Q: What does hybrid DFT (HSE06) give for Ti₃NiPd₂Ge₃ in #38?
A: The theoretical band gap is 0.00 eV.

Q: What does r2SCAN+rVV10 give for ReNCl₄ (rhenium nitride tetrachloride) in #79 (2 GPa)?
A: The theoretical band gap is 1.03 eV.

Q: What does TASK give for SrCoO6Br in P312 (-0.5% uniaxial strain along [0001])?
A: The theoretical band gap is 1.53 eV.

Task: estimate the HSEsol result for NiIn in #191 (with the lattice vectors of CuIn).
Answer: theoretical band gap 0.00 eV